rev-vdW-DF2 gives CF$_{2}$C(O)CCO adsorbed on the Cu (111) facet a shortest bond from adsorbate C to surface Cu of 2.00 Å, a longest O-C bond length within the adsorbate of 1.21 Å, a longest C-C bond length within the adsorbate of 1.54 Å and a longest C-F bond length within the adsorbate of 1.41 Å.